the lead manganese iodide PbMnI4 (C2/m, no. 12) was studied in r2SCAN+U+rVV10 shifted to the HSE06 gap, where its refractive index (589 nm, nearly ⊥ bc plane) equals 2.40, its n_b(589 nm) equals 2.49 and its refractive index at 9° from [001] at a wavelength of 589 nm equals 2.59. Within r2SCAN shifted to the HSE06 gap, the zirconium tin oxide ZrSnO4 (I-4m2, no. 119) is found to have an ordinary refractive index at 589 nm of 1.94 and a c-axis refractive index at 589 nm of 1.96. CsTbSnI6 (P312) was studied in r2SCAN+rVV10 shifted to the HSE06 gap, where its ordinary refractive index at 589 nm equals 2.23 and its c-axis refractive index at 589 nm equals 2.13. Within r2SCAN shifted to the HSE06 gap, PdP3O9 (Cc, no. 9) is found to have a refractive index at 62° from [001] at a wavelength of 589 nm of 1.90, a refractive index at 589 nm in a direction 23° from the a axis of 1.92 and a n_b(589 nm) of 1.93. Within r2SCAN shifted to the HSE06 gap, Ge7Si25 (P1, no. 1) is found to have a refractive index at 589 nm nearly normal to the ac plane of 3.88, a refractive index at 589 nm in a direction 10° from the a axis of 3.89 and a refractive index n for 589 nm light polarised almost normal to the a–b plane of 3.90. the silver manganese chloride AgMnCl3 (R-3, no. 148) was studied in r2SCAN+U shifted to the HSE06 gap, where its ordinary refractive index at 589 nm equals 1.93 and its c-axis refractive index at 589 nm equals 1.92. CsNbBr6 (C2/c) was studied in r2SCAN+rVV10 shifted to the HSE06 gap, where its refractive index n for 589 nm light polarised almost normal to the a–b plane equals 2.56, its n_b(589 nm) equals 2.67 and its refractive index at 589 nm in a direction 6° from the a axis equals 2.73. Within r2SCAN+rVV10 shifted to the HSE06 gap, LaSbS3 (P2_1/c, no. 14) is found to have a refractive index n for 589 nm light polarised almost normal to the a–b plane of 2.86, a refractive index at 589 nm in a direction 4° from the a axis of 2.91 and a n_b(589 nm) of 2.95. Within r2SCAN+U+rVV10 shifted to the HSE06 gap, FeI3Br4 (Imm2, no. 44) is found to have a refractive index along the a axis at 589 nm of 2.04, a n_b(589 nm) of 3.05 and a c-axis refractive index at 589 nm of 2.95. Within r2SCAN+U shifted to the HSE06 gap, the cesium vanadium oxide Cs2V5O13 (I4mm, no. 107) is found to have an ordinary refractive index at 589 nm of 2.08 and a c-axis refractive index at 589 nm of 2.07. Within r2SCAN shifted to the HSE06 gap, K5H3S5O14 (C2/m, no. 12) is found to have a c-axis refractive index at 589 nm of 1.55, a n_b(589 nm) of 1.58 and a n(589 nm) for E ⊥ bc of 1.61. Within r2SCAN shifted to the HSE06 gap, the cesium actinium fluoride Cs3AcF7 (Cm, no. 8) is found to have a n_b(589 nm) of 1.44, a refractive index at 589 nm in a direction 21° from the a axis of 1.45 and a refractive index at 14° from [001] at a wavelength of 589 nm of 1.56.